compound & symmetry & case & theory & remark & energy of the cheapest swap of two unlike atoms [eV] \\
\hline
hexagonal Al3BC & P63cm & - & r2SCAN meta-GGA & - & 5.36 \\
Ag2HgSiTeSe3 & P1 & elements: metals & r²SCAN+rVV10 & - & 0.18 \\
Mn2Pt5Al & P4/mmm & elements: metals & r2SCAN meta-GGA & - & -0.20 \\
hexagonal barium silver phosphide BaAgP & P63/mmc & elements: metals & r2SCAN meta-GGA & another defect is cheaper & 4.08 \\
stannite Cu2ZnGeS4 & I-42m & - & HSE06 hybrid DFT & - & 0.22 \\
tetragonal hafnium germanide Hf3Ge & P42/n & - & r2SCAN meta-GGA & - & 3.27 \\
orthorhombic silver telluride AgTe5 & Cmcm & - & r2SCAN meta-GGA & - & 0.30 \\
orthorhombic indium gallium sulfide InGaS3 & Cmc21 & - & r²SCAN+rVV10 & - & 0.64 \\
YFeAl4 & Pmma & - & r2SCAN meta-GGA & - & 1.44 \\
tetragonal Fe6GeSi & P4/mmm & - & r2SCAN meta-GGA & - & 0.03 \\
hexagonal Hf-Ni-Zn compound Hf3Ni3Zn2 & P63/mcm & - & r2SCAN meta-GGA & - & 0.95 \\
Sc2Ti2O7 & C2/m & - & HSE06 hybrid DFT & - & 1.40 \\
tetragonal calcium nickel arsenide CaNiAs & I41md & - & r2SCAN meta-GGA & another defect is cheaper & 2.37 \\
tetragonal hafnium telluride Hf3Te2 & I4/mmm & - & r²SCAN+rVV10 & - & 3.55 \\
SrMg3Ga2 & C2/m & - & r2SCAN meta-GGA & - & 0.79 \\
FeB-type TiSi & Pnma & - & r2SCAN meta-GGA & - & 4.79 \\
L12 Pd3Fe & - & - & r2SCAN meta-GGA & - & 0.27 \\
tetragonal mercury beryllium telluride Hg3BeTe4 & I-42m & elements: metals & r2SCAN meta-GGA & - & 0.25 \\
hexagonal Gd-Mg-Pd compound GdMgPd & P-62m & - & r2SCAN meta-GGA & - & 0.85 \\
Ti4AgN2 & Cmcm & elements: metals & r2SCAN meta-GGA & - & 3.41 \\
η-Sn4Au & Ccce & - & r2SCAN meta-GGA & - & 0.82 \\
chalcopyrite CdSiAs2 & - & - & r²SCAN+rVV10 & - & 1.84 \\
Cu2SnSe2S & Cc & elements: metals & r²SCAN+rVV10 & - & 0.98 \\
cubic nickel cadmium nitride Ni3CdN & Pm-3m & - & r2SCAN meta-GGA & - & 2.44 \\
cubic Ir-Ga compound Ir7Ga & Fm-3m & elements: metals & DFT (PBEsol) & - & 0.22 \\
orthorhombic yttrium cobalt silicide YCoSi2 & Cmcm & - & r2SCAN meta-GGA & - & 0.70 \\
orthorhombic gallium aluminum antimonide GaAl4Sb5 & Imm2 & - & r2SCAN meta-GGA & - & 0.00 \\
tetragonal praseodymium manganese germanide PrMnGe & P4/nmm & - & r2SCAN meta-GGA & - & 3.15 \\
monoclinic Fe-Pt-Al compound Fe2Pt3Al & C2/m & elements: metals & r2SCAN meta-GGA & - & 0.09 \\
BaMgO2 & P3121 & - & r2SCAN meta-GGA & - & 3.19 \\
olivine-type Mn2SiS4 & Pnma & - & r2SCAN meta-GGA & - & 1.97 \\
orthorhombic ZnCd2Te2Se & Imm2 & elements: metals & r²SCAN+rVV10 & - & -0.07 \\